Calculated properties

compound; case; functional; remark; Ru 3d5/2 BE (vs. EF, one-point calibration to experiment) [eV]; ruthenium 3d5/2 core-electron binding energy shift (ΔCEBE) from the same level in the substrate [eV]
Ru(0001)-(2×2) with 0.25 ML of O in hcp sites; "surface Ru atom (bonded to O and 9 Ru, and to N of the adsorbate; 0.9 Å below the adsorbate-free surface's top heavy atom) beside intact adsorbed HfCp(NMe2)3, adsorption density 0.99 nm⁻²"; RPBE ΔSCF on r2SCAN+rVV10 geometries; its lab check passed, but had no case like this; 280.12; 0.13